First-principles data

compound, space group, case, functional, remark, net magnetic moment μ [μB per atom]
NbAgCo4, "F-43m, no. 216", -, r2SCAN, doubtful, 0.97
TiIrCoAl, "F-43m, no. 216", lattice parameters set to HfIrCoAl values, optB86b-vdW+SOC, -, 0.25
EuIr2Ge2, "I4/mmm, no. 139", -, MS-PBEl, -, 1.37
NbTaCo, "Imma, no. 74", lattice parameters set to NbTaV values, LDA, -, 0.00